| compound | symmetry | case | functional | remark | result |
|---|---|---|---|---|---|
| Pt2Sn3Sr3 | C2/m | - | r2SCAN | - | electric field gradient Vzz at Pt 36.7 ×10²¹ V/m²; asymmetry parameter η of the Pt EFG tensor 0.46 |
| Ba6Au2Ga | Fmmm | - | r2SCAN+rVV10 | - | total magnetic moment per atom 0.00 μB per atom |
| Ni3RhS6 | R3 | - | r2SCAN+SOC | - | anisotropy constant K -0.083 MJ/m³; magnetocrystalline energy -0.027 meV per magnetic atom |
| Fe3Pd6Pt | P21/m | - | r2SCAN | - | electric field gradient Vzz at Pt -5.42 ×10²¹ V/m²; asymmetry parameter η of the Pt EFG tensor 0.94 |
| IrRu2V | Ama2 | - | r2SCAN | - | electric field gradient Vzz at Ir -2.27 ×10²¹ V/m²; asymmetry parameter η of the Ir EFG tensor 0.80 |
| polar orthorhombic zirconium oxide | - | Ni dopant on a Zr site | r2SCAN with HSE06 band edges | further charges may be stable | (2+/0) defect level above the top of the valence band 1.10 eV; (2+/0) defect level below the bottom of the conduction band 4.39 eV |
| CuLa3O2S3 | Pnma | at the r2SCAN geometry | G0W0@r2SCAN | - | theoretical lowest direct bandgap 2.06 eV |
| KTbGeS4 | P21 | - | r2SCAN+rVV10 and r2SCAN | - | effective mass of the electron polaron 3.2 m₀; polaron mass for holes 2.0 m₀ |
| Bi2O7Sr2 | Imma | Sr self-interstitial | r2SCAN with HSE06 band edges | further charges may be stable | (+/0) defect level above the top of the valence band 1.66 eV |
| AlGaSb2 | P-4m2 | Sb antisite on the Al site | r2SCAN+rVV10 with HSE06 band edges | further charges may be stable | E_ZPL (electron capture, initial charge +2) 0.72 eV; lattice reorganization energy λ (e⁻ capture, initial q = +2) 0.11 eV; average phonon energy ⟨ħω⟩ for electron trapping at a defect of charge +2 22 meV; emission peak energy for radiative electron capture in charge state +2 0.61 eV; emission linewidth at room temperature for electron capture by the +2 charge state 0.18 eV |
| Cu2Ga8Ir | C2/m | - | r2SCAN | - | electric field gradient Vzz at Ir -3.99 ×10²¹ V/m²; asymmetry parameter η of the Ir EFG tensor 0.81; magnitude of the Ir quadrupole coupling constant 78.8 MHz; highest ν_NQR(Ir) 43.5 MHz; asymmetry parameter η of the Cu EFG tensor 0.62 |
| Au2CuMg8 | C2/m | - | r2SCAN | - | magnitude of the Au quadrupole coupling constant 107 MHz; highest ν_NQR(Au) 59.5 MHz |